- Pu2Al3Ge (space group R-3m): r²SCAN magnitude of e²qQ/h at the Ge site 26.1 MHz, highest nuclear quadrupole resonance frequency of germanium 4.34 MHz
- Sr2Au2Al (space group C2/c, No. 15): r²SCAN magnitude of e²qQ/h at the Al site 3.18 MHz, highest nuclear quadrupole resonance frequency of aluminum 0.948 MHz
- ScHfP2 (space group I41/amd, No. 141): r²SCAN magnitude of e²qQ/h at the Hf site 114 MHz, highest nuclear quadrupole resonance frequency of hafnium 24.4 MHz, EFG V_zz (P) -0.24 ×10²¹ V/m², asymmetry parameter η of the P EFG tensor 0.55
- Ca2Bi2O2Se3 (space group C2/m, No. 12): r²SCAN magnitude of e²qQ/h at the Bi site 223 MHz, highest nuclear quadrupole resonance frequency of bismuth 37.0 MHz, EFG V_zz (O) 7.92 ×10²¹ V/m², asymmetry parameter η of the O EFG tensor 0.06, magnitude of e²qQ/h at the O site 4.91 MHz, highest nuclear quadrupole resonance frequency of oxygen 1.47 MHz
- NbVGa (space group Imma, No. 74): r²SCAN magnitude of e²qQ/h at the V site 2.24 MHz, highest nuclear quadrupole resonance frequency of vanadium 0.477 MHz, EFG V_zz (Ga) 9.22 ×10²¹ V/m², asymmetry parameter η of the Ga EFG tensor 0.78, magnitude of e²qQ/h at the Ga site 38.1 MHz, highest nuclear quadrupole resonance frequency of gallium 20.9 MHz
- WRhZn (space group P4/nmm, No. 129): r²SCAN magnitude of e²qQ/h at the Zn site 3.64 MHz, highest nuclear quadrupole resonance frequency of zinc 1.09 MHz
- RbLaP2S6 (space group P21/c, No. 14): r2SCAN+rVV10 magnitude of e²qQ/h at the La site 19.2 MHz, highest nuclear quadrupole resonance frequency of lanthanum 3.89 MHz
- Cs2BaPu2O7 (space group I4/mmm): r2SCAN+U magnitude of e²qQ/h at the Ba site 12.7 MHz, highest nuclear quadrupole resonance frequency of barium 6.34 MHz
- Mn2Pt5Zn (space group Pbam, No. 55): r²SCAN magnitude of e²qQ/h at the Zn site 7.06 MHz, highest nuclear quadrupole resonance frequency of zinc 1.95 MHz
- Mg4NiBi (space group C2/c, No. 15): r²SCAN magnitude of e²qQ/h at the Bi site 153 MHz, highest nuclear quadrupole resonance frequency of bismuth 23.5 MHz
- CaLaCrSnO6 (space group Pc, No. 7): r2SCAN+U magnitude of e²qQ/h at the La site 61.1 MHz, highest nuclear quadrupole resonance frequency of lanthanum 12.9 MHz, EFG V_zz (Cr) 0.20 ×10²¹ V/m², asymmetry parameter η of the Cr EFG tensor 0.57, magnitude of e²qQ/h at the Cr site 0.725 MHz, highest nuclear quadrupole resonance frequency of chromium 0.382 MHz
- MgHfAgIn (space group P4mm, No. 99): r²SCAN magnitude of e²qQ/h at the Hf site 932 MHz, highest nuclear quadrupole resonance frequency of hafnium 200 MHz, EFG V_zz (Ag) 1.15 ×10²¹ V/m², asymmetry parameter η of the Ag EFG tensor 0.00, EFG V_zz (In) -6.37 ×10²¹ V/m², asymmetry parameter η of the In EFG tensor 0.00
- RbNaIn2Br8 (space group I-4m2): r2SCAN+rVV10 magnitude of e²qQ/h at the Na site 0.758 MHz, highest nuclear quadrupole resonance frequency of sodium 0.379 MHz
- RbCaNpBr6 (space group P-31c, No. 163): r2SCAN+U magnitude of e²qQ/h at the Ca site 0.156 MHz, highest nuclear quadrupole resonance frequency of calcium 0.033 MHz, EFG V_zz (Br) -6.88 ×10²¹ V/m², asymmetry parameter η of the Br EFG tensor 0.54, magnitude of e²qQ/h at the Br site 51.3 MHz, highest nuclear quadrupole resonance frequency of bromine 26.9 MHz
- CuIn (space group Cmcm, No. 63): r²SCAN magnitude of e²qQ/h at the In site 96.3 MHz, highest nuclear quadrupole resonance frequency of indium 15.7 MHz
- LaMgPd2 (space group Pmmn, No. 59): r²SCAN magnitude of e²qQ/h at the Mg site 8.58 MHz, highest nuclear quadrupole resonance frequency of magnesium 2.49 MHz, EFG V_zz (Pd) 6.34 ×10²¹ V/m², asymmetry parameter η of the Pd EFG tensor 0.30, magnitude of e²qQ/h at the Pd site 101 MHz, highest nuclear quadrupole resonance frequency of palladium 29.8 MHz